Simulation summary

DD-PBE0 on HSE06 geometries predicts that Sr at the Hf position neighboring Sr at the Hf position in ordered Hf0.5Zr0.5O2 [Pc, no. 7] (polar orthorhombic phase, Hf and Zr in alternate (001) planes, charge -1, spin 1/2, about C1 symmetry, nucleus: O with 1 O at 2.06 Å, 1 Hf at 2.11 Å, 1 Zr at 2.11 Å and 1 Sr at 2.28 Å, with the most spin) (remark: this charge is never the stable one) has an isotropic ¹⁷O hyperfine coupling a of -58.3 MHz, an axial ¹⁷O hyperfine coupling b (A∥ = a + 2b) of -93.1 MHz, a quadrupole coupling eQVzz/h of ¹⁷O of -9.20 MHz and a net spin on the atom (in its Voronoi cell) of 0.572 electrons.
PBEsol on HSE06 geometries gives Se at the O position in corundum (Al2O3) (charge +1, spin 1/2, about C2 symmetry, nucleus: O with 4 Al at 1.87 to 2.01 Å, 2.68 Å from the atom with the most spin, mean of 2 alike) (remark: this charge is never the stable one) an isotropic ¹⁷O hyperfine coupling a of -8.41 MHz, an axial ¹⁷O hyperfine coupling b (A∥ = a + 2b) of -8.61 MHz, a quadrupole coupling eQVzz/h of ¹⁷O of 2.47 MHz and a net spin on the atom (in its Voronoi cell) of 0.054 electrons.
HSE06 predicts that Sn at the Si position neighboring As at the Si position in α-quartz SiO2 [P3221, no. 154] (charge 0, spin 1/2, about C1 symmetry, nucleus: O with 1 As at 1.74 Å and 1 Sn at 1.93 Å, 1.74 Å from the atom with the most spin) (remark: this charge is never the stable one) has an isotropic ¹⁷O hyperfine coupling a of -11.8 MHz, an axial ¹⁷O hyperfine coupling b (A∥ = a + 2b) of -5.49 MHz, a quadrupole coupling eQVzz/h of ¹⁷O of -7.88 MHz, a field-gradient asymmetry η of 0.57, a net spin on the atom (in its Voronoi cell) of 0.028 electrons and a net s spin on the atom (in its PAW sphere) of 0.001 electrons.
PBEsol on HSE06 geometries predicts that Sc at the Hf position neighboring Mg at the Hf position in HfO2 [Pca21, no. 29] (charge 0, spin 1/2, about C1 symmetry, nucleus: O with 2 Hf at 2.05 to 2.07 Å and 1 Sc at 2.16 Å, 2.67 Å from the atom with the most spin) (remark: a lower, rearranged state exists; the electron may be partly the host's own) has an isotropic ¹⁷O hyperfine coupling a of -5.30 MHz, an axial ¹⁷O hyperfine coupling b (A∥ = a + 2b) of -13.3 MHz, a quadrupole coupling eQVzz/h of ¹⁷O of 0.94 MHz and a net spin on the atom (in its Voronoi cell) of 0.085 electrons.
r²SCAN on HSE06 geometries gives Au at the Zr position in monoclinic ZrO2 [P21/c, no. 14] (charge -2, spin 1/2, about C1 symmetry, nucleus: O with 1 Au at 2.09 Å and 3 Zr at 2.09 to 2.24 Å, 2.09 Å from the atom with the most spin) (remark: in a test radical the isotropic part was over 25% off the all-electron value) an isotropic ¹⁷O hyperfine coupling a of -51.0 MHz and an axial ¹⁷O hyperfine coupling b (A∥ = a + 2b) of -12.9 MHz.
HSE06 predicts that the H interstitial neighboring Si at the Y position in bixbyite Y2O3 (charge +1, spin 1/2, on the Y site with 6 O at a mean 2.28 Å, about C1 symmetry, nucleus: O with 1 H at 1.00 Å and 3 Y at 2.26 to 2.37 Å, 3.1 Å from the atom with the most spin) (remark: this charge is never the stable one) has an isotropic ¹⁷O hyperfine coupling a of -66.0 MHz, an axial ¹⁷O hyperfine coupling b (A∥ = a + 2b) of -15.4 MHz, a quadrupole coupling eQVzz/h of ¹⁷O of -6.72 MHz, a field-gradient asymmetry η of 0.02, a net spin on the atom (in its Voronoi cell) of 0.088 electrons and a net s spin on the atom (in its PAW sphere) of 0.008 electrons.
PBEsol on HSE06 geometries predicts that vanadium at the Ti position in anatase (TiO2) (charge -1, spin 1, about C2v symmetry, nucleus: O with 3 Ti at 1.90 to 2.01 Å, 4.28 Å from the atom with the most spin, mean of 2 alike) has an isotropic ¹⁷O hyperfine coupling a of -0.91 MHz, an axial ¹⁷O hyperfine coupling b (A∥ = a + 2b) of 0.06 MHz, a quadrupole coupling eQVzz/h of ¹⁷O of -0.77 MHz and a net spin on the atom (in its Voronoi cell) of 0.001 electrons.
HSE06 gives W at the In position neighboring Mg at the Zn position in InGaZnO4 [P2/m, no. 10] (Ga and Zn ordered in rows, charge +2, spin 1/2, on the In site with 6 O at a mean 2.19 Å, about C1 symmetry, nucleus: O with 1 W at 2.01 Å, 1 Zn at 2.06 Å and 2 In at 2.22 to 2.24 Å, 2.01 Å from the atom with the most spin, the higher in isotropic coupling's size of 2 such) (remark: sensitive to the k-mesh) an isotropic ¹⁷O hyperfine coupling a of -3.98 MHz, an axial ¹⁷O hyperfine coupling b (A∥ = a + 2b) of -5.26 MHz, a quadrupole coupling eQVzz/h of ¹⁷O of -0.94 MHz, a field-gradient asymmetry η of 0.87, a net spin on the atom (in its Voronoi cell) of 0.042 electrons and a net p spin on the atom (in its PAW sphere) of 0.012 electrons.
PBEsol on HSE06 geometries predicts that a Mg-site vacancy neighboring Sc at the Mg position in MgO [Fm-3m, no. 225] (charge +2, spin 3/2, about C2v symmetry, nucleus: O with 6 Mg at 2.08 to 2.14 Å, 2.93 Å from the atom with the most spin, mean of 4 alike) has an isotropic ¹⁷O hyperfine coupling a of -0.43 MHz, an axial ¹⁷O hyperfine coupling b (A∥ = a + 2b) of -2.22 MHz, a quadrupole coupling eQVzz/h of ¹⁷O of -0.71 MHz and a net spin on the atom (in its Voronoi cell) of 0.045 electrons.
r²SCAN on HSE06 geometries predicts that Fe at the Ga position neighboring Al at the Ga position in monoclinic Ga2O3 (charge 0, spin 5/2, on the Ga site with 6 O at a mean 2.00 Å and the Ga site with 6 O at a mean 2.00 Å, about C1 symmetry, nucleus: O with 2 Ga at 1.87 to 2.01 Å, 1 Al at 2.00 Å and 1 Fe at 2.13 Å, 2.13 Å from the atom with the most spin) (remark: in a test radical the isotropic part was over 25% off the all-electron value) has an isotropic ¹⁷O hyperfine coupling a of -10.6 MHz and an axial ¹⁷O hyperfine coupling b (A∥ = a + 2b) of -2.79 MHz.
HSE06 predicts that Mo at the In position neighboring Mg at the In position in bixbyite In2O3 [Ia-3, no. 206] (charge +1, spin 1/2, on the In site with 6 O at a mean 2.18 Å and the In site with 6 O at a mean 2.19 Å, about C1 symmetry, nucleus: O with 1 Mo at 1.97 Å and 3 In at 2.27 to 2.36 Å, 1.97 Å from the atom with the most spin) has an isotropic ¹⁷O hyperfine coupling a of -3.03 MHz, an axial ¹⁷O hyperfine coupling b (A∥ = a + 2b) of -6.71 MHz, a quadrupole coupling eQVzz/h of ¹⁷O of 2.32 MHz, a field-gradient asymmetry η of 0.17, a net spin on the atom (in its Voronoi cell) of 0.043 electrons and a net p spin on the atom (in its PAW sphere) of 0.017 electrons.
PBEsol on HSE06 geometries gives Ga at the Zn position neighboring Cu at the Zn position in zincite (ZnO) (charge +1, spin 1/2, about C1 symmetry, nucleus: O with 1 Cu at 1.92 Å and 3 Zn at 1.95 to 2.00 Å, 1.92 Å from the atom with the most spin) an isotropic ¹⁷O hyperfine coupling a of -9.86 MHz, an axial ¹⁷O hyperfine coupling b (A∥ = a + 2b) of -14.4 MHz, a quadrupole coupling eQVzz/h of ¹⁷O of -1.41 MHz and a net spin on the atom (in its Voronoi cell) of 0.086 electrons.
HSE06 predicts that Fe at the Ge position in tetragonal GeO2 (charge 0, spin 1, about D2h symmetry, nucleus: O with 3 Ge at 1.87 to 1.91 Å, 3.35 Å from the atom with the most spin, mean of 4 alike) has an isotropic ¹⁷O hyperfine coupling a of 0.02 MHz, an axial ¹⁷O hyperfine coupling b (A∥ = a + 2b) of -0.27 MHz, a quadrupole coupling eQVzz/h of ¹⁷O of 8.07 MHz, a field-gradient asymmetry η of 0.08 and a net spin on the atom (in its Voronoi cell) of 0.000 electrons.
DD-PBE0 on HSE06 geometries predicts that Ru at the Ti position in antiferrodistortive SrTiO3 (charge -1, spin 1/2, about C4h symmetry, nucleus: O with 1 Ti at 1.84 Å, 1 Ru at 2.03 Å and 4 Sr at 2.75 to 2.78 Å, 2.03 Å from the atom with the most spin, mean of 2 alike) (remark: some of the distortion may be the host's own) has an isotropic ¹⁷O hyperfine coupling a of 0.38 MHz, an axial ¹⁷O hyperfine coupling b (A∥ = a + 2b) of 0.68 MHz, a quadrupole coupling eQVzz/h of ¹⁷O of -2.76 MHz and a net spin on the atom (in its Voronoi cell) of -0.001 electrons.